{"compound": "ScIrAl2", "space_group": "Cmcm, orthorhombic", "system": "(001) facet, 10.5 Å film", "method": "DFT-LDA", "work function [eV]": 3.97}
{"compound": "Y6PdBi2", "space_group": "P-62m, hexagonal", "system": "(10-10) facet, 14.5 Å film", "method": "SOGGA", "work function [eV]": 3.04}